tetragonal (P42/nmc) Hf₀.₅Zr₀.₅O₂:Y with Y at a cation-site fraction of 6.25% and compensating V_O at an O-site fraction of 1.56% (epitaxially strained to the (111) plane of the polar phase at -1% biaxial strain, in its own lowest-energy orientation, single Hf₁₅Zr₁₅Y₂O₆₃ SQS) was studied in r2SCAN+rVV10 (remark: the tetragonal cell is distorted, and is tetragonal only on average), where its mean BEC of Y equals 3.98 e, its mean BEC of Hf equals 5.24 e, its mean BEC of Zr equals 5.37 e and its mean BEC of O equals -2.65 e.
yttrium and gallium co-doped monoclinic ZrO₂ (P21/c) on 6.25% and 6.25% of cation sites respectively, with 3.12% of O sites vacant for charge compensation (zero pressure, one Zr₂₈Y₂Ga₂O₆₂ SQS) was studied in HSE, where its average clamped static dielectric constant equals 18.7, its lowest principal low-frequency permittivity at constant strain, electronic plus ionic equals 16.3, its middle principal static relative permittivity at fixed strain equals 19.2 and its highest principal component of the static clamped-strain permittivity equals 20.6.
Within harmonic transition-state theory on RPBE//rev-vdW-DF2, the reaction Ti(NH3)Cl3* → Ti(NH3)Cl2* + Cl* on N/Ti-terminated TiN(100) is found to have a log10 k_fwd (s⁻¹) at 200 °C of 6.0, a log10 k_fwd (s⁻¹) at 300 °C of 7.3 and a log10 k_fwd (s⁻¹) at 400 °C of 8.3.
Within HSE06-D3(BJ)//r2SCAN+rVV10, the reaction SiH3CH3(g) → SiH2CH3* + H* (dissociative adsorption) at two neighbouring rebonded atoms at a step's foot (bare Si and bare Si) on Si(001)-(2×1) with SB steps having rebonded edges and H passivation away from the reaction site (surface cell area 4.73 nm²) (remark: not checked against measurements) is found to have an E_ads of the unreacted molecule (negative = bound) of -0.46 eV and an E(product) − E(separated reactants) of -2.69 eV.
(dimethylamino)trimethylsilane adsorbed on amorphous SiO₂ with 4.1×10¹⁴ OH/cm² (1.45 nm² surface unit cell) was studied in transition-state theory on HSE06-D3(BJ)//r2SCAN+rVV10 (remark: not checked against measurements; one patch of a glass that a learned potential made; the slab has a lower form), where its Arrhenius activation energy of molecular desorption at 250 °C equals 1.09 eV, its log10(k_des/s⁻¹) for molecular desorption at 150 °C equals 5.4, its log10(k_des/s⁻¹) for molecular desorption at 250 °C equals 7.9, its log10(k_des/s⁻¹) for molecular desorption at 350 °C equals 9.6 and its log10(k_des/s⁻¹) for molecular desorption at 450 °C equals 10.8.
Tetrakis(dimethylamido)hafnium adsorbed on a full inhibitor layer of (diethylamino)trimethylsilane (bound by SiMe3(NEt2) → SiC7H18N* + ½ H2; 2.0 per nm²) on clean tungsten (110) surface (1.48 nm² surface unit cell) was studied in r2SCAN+rVV10 (remark: not checked against measurements), where its E_ads of the molecule (negative = bound) equals -0.84 eV.
The model's only O atom bonded to two Ga, one In and one Zn in the amorphous InGaZn4O7 in a stack of amorphous HfO₂/amorphous InGaZn₄O₇ heterostructure was studied in PBEsol on HSE06 geometries (remark: atoms' shifts narrowly missed their lab check; one small model of the interface), where its initial-state O 1s chemical shift referenced to the mean peak position inside the amorphous InGaZn₄O₇ layer equals -0.11 eV.
one N atom replacing one O atom in a-InGaZnO₄ at a reduced density of 5.53 g/cm³ (charge 0, with N bonded to Ga at 2.01 Å, In at 2.23 Å, In at 2.30 Å, In at 2.48 Å, In at 2.54 Å) was studied in r²SCAN (remark: a learned potential made the glass), where its Bader charge on that N atom equals -1.29 e.
a single gas-phase pair of neutral Ti and Ga atoms (different orbitals for different spins, lowest state found) was studied in scalar-relativistic r2SCAN, where its number of unpaired electrons (nα − nβ) at r = 1.2 Å equals 1, its number of unpaired electrons (nα − nβ) at r = 1.3 Å equals 1, its number of unpaired electrons (nα − nβ) at r = 1.4 Å equals 1, its number of unpaired electrons (nα − nβ) at r = 1.5 Å equals 1, its number of unpaired electrons (nα − nβ) at r = 1.6 Å equals 1 and its number of unpaired electrons (nα − nβ) at r = 1.8 Å equals 5.
The reaction C (second layer) + Si (top layer) → C (top layer) + Si (second layer) (direct exchange between the top two layers; the two bonded atoms swap places directly, with no adatom or vacancy to help) on H-covered Si(001)-2×1, strained by −3.0% in its plane (2.22 nm² cell) was studied in transition-state theory on HSE06-D3(BJ)//r2SCAN+rVV10 with a ωB97M-V cluster correction (remark: not checked against measurements), where its log10(k/s⁻¹) at 400 °C equals -11.9, its log10(k/s⁻¹) at 600 °C equals -6.0, its log10(k/s⁻¹) at 800 °C equals -2.3 and its log10(k/s⁻¹) at 1000 °C equals 0.2.
gaseous GaMe3(NH3) (name: amminetrimethylgallium) was studied in ωB97M-V//ωB97X-D3(BJ) (remark: not checked against measurements), where its IE_v equals 8.84 eV and its IP_ad equals 7.81 eV.
Within r²SCAN, an O atom (bonded to 3 Ga; 2.84 Å from the defect) at an O vacancy (charge +2; the missing O was bonded to 3 Ga; nearest metals Ga at 2.1 Å, Ga at 2.1 Å, Ga at 2.3 Å, Ga at 2.7 Å and Ga at 3.1 Å) in amorphous Ga2O3 (remark: not checked against measurements; a learned potential made the glass; without the cell's charged background, about 0.2 eV higher per unit of positive charge; with the core hole its sign may differ) is found to have a ΔEB(O 1s, initial state) with respect to the pristine-film O average of 0.37 eV and an initial-state oxygen 1s core-electron binding energy minus that of the same atom without the defect of 0.46 eV.
Within r2SCAN+rVV10, the reaction AsH2* + H* → AsH* + H2(g) (elimination from an adsorbed fragment; the group's H leaves with the other site's H) at the two atoms of one dimer (Ge-AsH2 and Ge-H) on hydrogen-passivated (2×1) reconstruction of the silicon (001) surface, outside the reaction site (surface cell area 2.36 nm²) (remark: its electronic state is in doubt; the path's product lies well above the lowest) is found to have a ZPE(separated products) − ZPE(initial state) of -0.17 eV.
O at the coincidence-site interface formed by Ru(0001) and WC-structure TaN(0001) with Ta termination (1.01 nm² of interface per solute atom, surface cell ratio 16:13, relative rotation 13.9°, residual TaN strain 2.2% / 2.2%) was studied in GGA-PBEsol (remark: the same calculation in r2SCAN missed its lab check; an idealized interface, with no sites tried inside the TaN; the conductor would break within itself first), where its Rice-Wang change in work of separation per solute atom, solute on the TaN fracture surface (negative if embrittling) equals -3.14 eV.
Within PBE0-D3(BJ)//ωB97X-D3(BJ), the gas-phase dissociative ionization e⁻ + AlH(NMe2) → AlH⁺ + NMe2 + 2 e⁻ (remark: not checked against measurements) is found to have a minimum energy thermochemically required for the reaction at 0 K of 10.64 eV.
MgCu2-type Zn₂Zr was studied in optB88-vdW//rev-vdW-DF2 (remark: not checked against measurements), where its ΔHf(298 K), harmonic approximation equals -0.294 eV/atom.
the gas-phase reaction BH3(OMe2) → BH3 + Me2O was studied in PBE0-D3(BJ) (remark: this method missed its lab check), where its BDE_298 equals 84.9 kJ/mol and its reaction entropy ΔSr (298 K, 1 bar) equals 143 J/(mol K).
Within ωB97M-V//ωB97X-D3(BJ), an intermediate in the gas-phase formation of TaHCl₄ and Al(CH₃)₂Cl from TaCl₅ and AlH(CH₃)₂ via ligand exchange (singlet state, after bond formation but before bond cleavage) (remark: not checked against measurements) is found to have an enthalpy relative to the separated reactants at 298 K of -136.6 kJ/mol.
Within r2SCAN+rVV10//PBE0-D3(BJ), the gas-phase reaction cyclo[C(CH3)(SiI3)CHCHCHCH] → cyclo[CHCHCHCHCI(CH3)] + SiI2 (remark: not checked against measurements) is found to have a ΔH_rxn at 298 K of 278.6 kJ/mol.
Within HSE06 + Boltzmann transport with a constant mean free path, C49-titanium disilicide (at the r2SCAN equilibrium geometry, lattice constants ordered a < c < b) (remark: the same calculation in r2SCAN missed its lab check; a component's sign depends on the scattering that is assumed; so anisotropic that a polycrystal's value can lie far from the mean) is found to have an initial slope dρ_H/dB of the ordinary Hall resistivity for B ∥ a at 295 K (negative if electron-like) of -8.47 ×10⁻¹⁰ m³/C, an ordinary RH (B ∥ b, B → 0, 295 K) of 0.016 ×10⁻¹⁰ m³/C, a low-field ordinary RH (295 K, H ∥ c) of -0.788 ×10⁻¹⁰ m³/C and a low-field ordinary Hall constant at 295 K, averaged over field directions (positive if hole-like) of -3.08 ×10⁻¹⁰ m³/C.
dissociation of adsorbed SiH₂SiH₂ into 2 adsorbed SiH₂ on the Si-terminated CoSi₂(111) surface was studied in harmonic transition-state theory on r2SCAN+rVV10//rev-vdW-DF2 (remark: the same calculation in rev-vdW-DF2 missed its lab check on barriers; a bond is so stretched that an adsorbate may be little more than its pieces; no saddle was found on the path), where its log10 k_fwd (s⁻¹) at 200 °C equals 13.0, its log10 k_fwd (s⁻¹) at 300 °C equals 13.1 and its log10 k_fwd (s⁻¹) at 400 °C equals 13.1.
Within scalar-relativistic Hartree-Fock, a single gas-phase pair of neutral Te and Xe atoms (different orbitals for different spins, lowest state found) (remark: unlike r2SCAN's) is found to have a number of unpaired electrons (nα − nβ) at r = 0.4 Å of 4, a number of unpaired electrons (nα − nβ) at r = 0.6 Å of 2 and a number of unpaired electrons (nα − nβ) at r = 2.8 Å of 2.
a single gas-phase pair of neutral K and Ba atoms (most stable electronic state found, E = 0 for the dissociated atoms) was studied in scalar-relativistic ωB97M-V (remark: not checked against measurements), where its interaction energy at a separation of 0.25 Å equals 10779.6 eV, its interaction energy at a separation of 0.3 Å equals 6981.4 eV, its interaction energy at a separation of 0.35 Å equals 4713.6 eV, its interaction energy at a separation of 0.4 Å equals 3320.6 eV, its interaction energy at a separation of 0.45 Å equals 2424.5 eV and its interaction energy at a separation of 0.5 Å equals 1810.5 eV.
Within transition-state theory on rev-vdW-DF2//r2SCAN+rVV10, 1-hexene adsorbed on bare Cu(111) (0.88 nm² cell) (remark: this method missed its lab check on desorption) is found to have an Arrhenius activation energy of molecular desorption at 250 °C of 0.60 eV, a log10(k_des/s⁻¹) for molecular desorption at 150 °C of 10.4, a log10(k_des/s⁻¹) for molecular desorption at 250 °C of 11.8 and a log10(k_des/s⁻¹) for molecular desorption at 350 °C of 12.7.
Within r2SCAN-D4//ωB97X-D3(BJ), the gas-phase dissociative ionization e⁻ + Ir(EtCp)2 → Ir(EtCp)⁺ + EtCp + 2 e⁻ (remark: not checked against measurements) is found to have a minimum energy thermochemically required for the reaction at 0 K of 10.79 eV.
The reaction Cu* + Cl* + CH3COOH(g) → Cu(CH3COO)* + HCl(g) at a top Cu atom (originally bonded to 3 Cl) on CuCl (110) (surface unit cell of 1.60 nm²) was studied in HSE06-D3(BJ)//r2SCAN+rVV10 (remark: not checked against measurements; the whole slab distorted, so it may not be the real surface), where its ΔE of ligand uptake equals 0.79 eV.
Within GGA-PBEsol, the (10-14)[1-210] symmetric tilt grain boundary in AlB2-type TiB2 (remark: not checked against measurements) is found to have a grain boundary formation energy of 3.061 J m⁻².
Within HSE06 (partly with r2SCAN force constants) + T-matrix and Boltzmann transport, S replacing As (S_As) in zinc-blende aluminium arsenide (q = +1, without phonon-carrier scattering) (remark: the same calculation in r2SCAN missed its lab check on dopants that give free carriers; the defect's scattering is probably a little low) is found to have a defect concentration for a 10% reduction in lattice thermal conductivity at room temperature of 1.2e+19 cm^-3 and a defect concentration for a 50% reduction in lattice thermal conductivity at room temperature of 2e+20 cm^-3.
Within r2SCAN + T-matrix and Boltzmann transport, Y replacing In (Y_In) in cubic diindium trioxide (In site with C2 symmetry, neutral charge state) (remark: this method missed its lab check) is found to have a defect concentration for a 10% reduction in lattice thermal conductivity at room temperature of 9.6e+20 cm^-3.
Within HSE06 (relaxed in HSE06), V_O in a-In-Ga-Zn-O (In:Ga:Zn = 1:1:4) (mean across sites) (remark: a learned potential made the glass; not checked against measurements) is found to have a lowest single-hop barrier, charge +2, vacancy moving of 0.63 eV.
Intact adsorbed MgCp2 on Mo(110), with half a layer of O in threefold hollows (2×1) (coverage 0.89 per nm²) was studied in r2SCAN on r2SCAN+rVV10 geometries (remark: partly dissociated, with a bond stretched by over 18%), where its Φ (with adsorbate) equals 4.41 eV.
Within RPBE//rev-vdW-DF2, the reaction CH3C(CH2)CHC(CH3)CH2O* → dmpd* + O* on Ru(10-11) (dmpd: 2,4-dimethylpentadienyl) (remark: not checked against measurements) is found to have a ΔrE for separately adsorbed species of -1.15 eV.